Computed values

Crystal; Space group; Functional; Remark; Result; experimental value
C5H2NBrCl4; P1, #1; r2SCAN+D4; -; formation energy -0.04 eV per atom; -
Li2BeSiO4 (lithium beryllium silicate); I-42m, #121; r2SCAN; -; theoretical least direct gap 6.58 eV; -
Li2CdZnSb2; I-42d, #122; HSE06; -; theoretical least direct gap 1.30 eV; -
K2S2 (potassium disulfide); P-62m, #189; HSEsol; -; theoretical band gap 2.53 eV; -
Na2ZnGe; Cmcm, #63; PBE; -; "density 3.22 g/cm³; energy above competing phases -40 meV/atom; cohesive energy 1.90 eV/atom; states at Fermi level 0.08 per eV per atom"; -
BaCrAlP2; P42/mmc, #131; r2SCAN; -; theoretical band gap 0.07 eV; -
OsO2(OH)2; P21/c; r2SCAN; -; "density 6.37 g/cm³; energy above competing phases 93 meV/atom; cohesive energy 4.41 eV/atom"; -
Sc2O3; R-3c; r2SCAN+U; -; density 3.92 g/cm³; Sc2O3 (Ia-3): density = 3.864 g/cm³ (powder, given as specific gravity)
Be2(BO3)F·H2O; P1, #1; DD-r2SCANH; -; excess of the least direct gap over the band gap by DD-r2SCANH 0.00 eV; -
Ca3Cu7Al2; R-3m, #166; r2SCAN; -; "density 5.19 g/cm³; cohesive energy 3.58 eV/atom; states at Fermi level 0.38 per eV per atom"; -
ScTaN2; P63/mmc, #194; PBE; -; "shear modulus 196.1 GPa; Young's modulus 475 GPa"; -
Ti2TcOs; Fm-3m, #225; r2SCAN; -; bulk modulus 239 GPa; -
BaNd2PtO5; P4/mbm, #127; PBE; 4f moments left out; magnetic moment 0.00 μB per atom; -
LuMn6Ge6; P6/mmm, #191; r2SCAN; -; "density 8.37 g/cm³; energy above competing phases 2 meV/atom; cohesive energy 3.90 eV/atom; states at Fermi level 0.24 per eV per atom"; -
TlAuSe2; P4/mbm, #127; HSE06; -; theoretical band gap 0.38 eV; -
Ag2MnTe2; Cc, #9; r2SCAN; -; volume 27.0 Å³ per atom; -